Simulation summary

* double perovskite Cs2AgScBr6: r2SCAN+rVV10 m*_DOS (electrons) 17 m_0, effective density of states for electrons at T = 300 K 1.7e+21 per cm³, CB1–CB2 separation 0.00 eV, effective mass of holes 0.88 m_0, hole DOS effective mass 6.9 m_0, effective DOS N_v (T = 300 K) 4.5e+20 per cm³
* KAgOsBr6 in P312: r2SCAN+rVV10 m*_DOS (electrons) 2.3 m_0, effective density of states for electrons at T = 300 K 8.8e+19 per cm³, gap to the next-higher conduction band in the same spin channel 0.11 eV, effective mass of holes 4.2 m_0, hole DOS effective mass 5.6 m_0, effective DOS N_v (T = 300 K) 3.3e+20 per cm³
* CsTmMnCl6 in #149: r2SCAN+U+rVV10 m*_DOS (electrons) 7.9 m_0, effective density of states for electrons at T = 300 K 5.6e+20 per cm³, gap to the next-higher conduction band in the same spin channel 0.00 eV, ΔE from CBM to opposite-spin CBM 0.13 eV, effective mass of holes 12 m_0, hole DOS effective mass 10 m_0
* Cs2ZnO2 in #14: r2SCAN m*_DOS (electrons) 0.41 m_0, effective density of states for electrons at T = 300 K 6.6e+18 per cm³, CB1–CB2 separation 0.67 eV, effective mass of holes 15 m_0, hole DOS effective mass 9.8 m_0, effective DOS N_v (T = 300 K) 7.7e+20 per cm³
* K2BaNb2O7 in #139: r2SCAN m*_DOS (electrons) 1.2 m_0, effective density of states for electrons at T = 300 K 3.4e+19 per cm³, CB1–CB2 separation 0.05 eV, effective mass of holes 3.7 m_0, hole DOS effective mass 5.6 m_0, effective DOS N_v (T = 300 K) 3.3e+20 per cm³
* PrPdI in P-3m1: r2SCAN+rVV10 m*_DOS (electrons) 5.1 m_0, effective density of states for electrons at T = 300 K 2.9e+20 per cm³, CB1–CB2 separation 0.25 eV, effective mass of holes 1.2 m_0, hole DOS effective mass 1.9 m_0, effective DOS N_v (T = 300 K) 6.8e+19 per cm³
* Ba2IrF8 in #12: r2SCAN m*_DOS (electrons) 21 m_0, effective density of states for electrons at T = 300 K 2.4e+21 per cm³, gap to the next-higher conduction band in the same spin channel 2.31 eV, hole DOS effective mass 28 m_0, effective DOS N_v (T = 300 K) 3.8e+21 per cm³, separation of the two highest valence bands in the VBM spin channel 0.29 eV
* Ba2PF in #156: r2SCAN+rVV10 m*_DOS (electrons) 0.38 m_0, effective density of states for electrons at T = 300 K 5.9e+18 per cm³, CB1–CB2 separation 2.16 eV, effective mass of holes 5.4 m_0, hole DOS effective mass 16 m_0, effective DOS N_v (T = 300 K) 1.6e+21 per cm³
* Rb2Pd3PtO6 in #166: r2SCAN m*_DOS (electrons) 12 m_0, effective density of states for electrons at T = 300 K 9.9e+20 per cm³, CB1–CB2 separation 0.06 eV, effective mass of holes 2.2 m_0, hole DOS effective mass 6.8 m_0, effective DOS N_v (T = 300 K) 4.4e+20 per cm³
* PbBi2MgO6 in #146: r2SCAN m*_DOS (electrons) 4.4 m_0, effective density of states for electrons at T = 300 K 2.3e+20 per cm³, CB1–CB2 separation 2.08 eV, effective mass of holes 3.6 m_0, hole DOS effective mass 7.9 m_0, effective DOS N_v (T = 300 K) 5.6e+20 per cm³
* SrScAsO in #26: r2SCAN m*_DOS (electrons) 1.7 m_0, effective density of states for electrons at T = 300 K 5.8e+19 per cm³, CB1–CB2 separation 0.13 eV, effective mass of holes 0.71 m_0, hole DOS effective mass 0.68 m_0, effective DOS N_v (T = 300 K) 1.4e+19 per cm³
* Rb2PuCl5 in #62: r2SCAN+rVV10 m*_DOS (electrons) 9.0 m_0, effective density of states for electrons at T = 300 K 6.8e+20 per cm³, gap to the next-higher conduction band in the same spin channel 0.00 eV, ΔE from CBM to opposite-spin CBM 1.62 eV, hole DOS effective mass 24 m_0, effective DOS N_v (T = 300 K) 2.9e+21 per cm³